{"compound": "YAl2Ge2", "space_group": "P-3m1", "system": "(11-20) slab, 4.2 Å film", "method": "DFT (PBEsol)", "surface energy [J/m²]": 1.05}
{"compound": "In", "space_group": "I-43d", "system": "(001) surface, 9.0 Å film", "expt.": "In (I4/mmm): mean surface energy 0.674 J/m² (high temperature, near melting point)", "method": "DFT (LDA)", "remark": "doubtful: it includes the strain energy of another functional's geometry", "surface energy [J/m²]": 0.61}
{"compound": "CsCl-type ScRu", "system": "(110) slab, 9.1 Å film", "method": "PET-MAD-S 1.6 (machine-learned potential)", "surface energy [J/m²]": 2.14}
{"compound": "Ni2GeSi", "space_group": "P21/m", "system": "(010) slab, 5.1 Å film", "method": "MACE-MPA-0 (machine-learned potential)", "surface energy [J/m²]": 1.57}
{"compound": "Na2CoRuO4", "space_group": "C2/m", "system": "(010) surface, 7.6 Å film", "method": "PET-OMat-S (machine-learned potential)", "surface energy [J/m²]": 1.14}
{"compound": "Heusler TiCo2Sn", "space_group": "Fm-3m", "system": "(110) slab, 8.5 Å film", "method": "DFT (LDA)", "remark": "doubtful: it includes the strain energy of another functional's geometry", "surface energy [J/m²]": 1.84}
{"compound": "NbC", "space_group": "F-43m", "system": "(110) surface, 10.2 Å film", "expt.": "NbC (Fm-3m): mean surface energy 2.35 J/m²", "method": "DFT (PBEsol)", "surface energy [J/m²]": 2.20}
{"compound": "Au3In", "space_group": "Pmmn", "system": "(100) surface, 4.7 Å film", "method": "DFT (PBEsol)", "surface energy [J/m²]": 0.80}
{"compound": "Al2Pd3", "space_group": "I4/mmm", "system": "(110) surface, 8.7 Å film", "method": "PET-OMat-S (machine-learned potential)", "surface energy [J/m²]": 1.20}
{"compound": "RuNiGe2", "space_group": "P4/mmm", "system": "(110) slab, 8.6 Å film", "method": "DFT (PBE)", "surface energy [J/m²]": 0.71}
{"compound": "LiPdAgIn", "space_group": "F-43m", "system": "(110) surface, 9.0 Å film", "method": "DFT (PBE)", "remark": "doubtful: it includes the strain energy of another functional's geometry", "surface energy [J/m²]": 0.87}
{"compound": "anatase (titanium dioxide)", "system": "(110) slab, 6.7 Å film", "expt.": "TiO2 (anatase, I41/amd): mean surface energy 0.74 J/m² (anhydrous surface)", "method": "DFT (PBEsol)", "surface energy [J/m²]": 1.37}
{"compound": "Ga2NP", "space_group": "P3m1", "system": "(11-20) surface, 5.3 Å film", "method": "DFT (PBE)", "remark": "doubtful: it includes the strain energy of another functional's geometry", "surface energy [J/m²]": 0.56}
{"compound": "SrCd2PSb", "space_group": "P3m1", "system": "(11-20) slab, 6.8 Å film", "method": "DFT (PBEsol)", "surface energy [J/m²]": 0.60}
{"compound": "CoPd", "space_group": "P-6m2", "system": "(11-20) slab, 8.0 Å film", "method": "DFT (r2SCAN)", "remark": "doubtful: it includes the strain energy of another functional's geometry", "surface energy [J/m²]": 1.73}
{"compound": "AuSn2", "space_group": "Fm-3m", "system": "(111) slab, 15.3 Å film", "method": "PET-OMat-S (machine-learned potential)", "surface energy [J/m²]": 0.30}
{"compound": "CaPbTe2", "space_group": "R-3m", "system": "(11-20) slab, 4.5 Å film", "method": "RPBE", "remark": "doubtful: it includes the strain energy of another functional's geometry", "surface energy [J/m²]": 0.20}
{"compound": "FeB-type TiSi", "space_group": "Pnma", "system": "(010) surface, 5.5 Å film", "method": "DFT (PBE)", "surface energy [J/m²]": 1.90}
{"compound": "titanium monoboride", "space_group": "Pnma", "system": "(001) slab, 11.3 Å film", "method": "SevenNet-l3i5 (machine-learned potential)", "surface energy [J/m²]": 2.90}
{"compound": "FeSeS", "space_group": "Pmn21", "system": "(100) slab, 6.9 Å film", "method": "DFT (PBEsol)", "remark": "doubtful", "surface energy [J/m²]": 1.45}
{"compound": "GeSc2Te4", "space_group": "I-4m2", "system": "(100) surface, 8.9 Å film", "method": "DFT (PBEsol)", "remark": "doubtful: it includes the strain energy of another functional's geometry", "surface energy [J/m²]": 0.36}
{"compound": "wurtzite CdTe", "space_group": "P63mc", "system": "(11-20) surface, 14.0 Å film", "method": "RPBE+D3", "remark": "doubtful: it includes the strain energy of another functional's geometry", "surface energy [J/m²]": 0.25}
{"compound": "GaAlNAs", "space_group": "P3m1", "system": "(11-20) slab, 5.3 Å film", "method": "DFT (PBE)", "surface energy [J/m²]": 0.29}
{"compound": "β-nickel diarsenide", "system": "(001) slab, 7.1 Å film", "method": "DFT (PBEsol)", "surface energy [J/m²]": 1.24}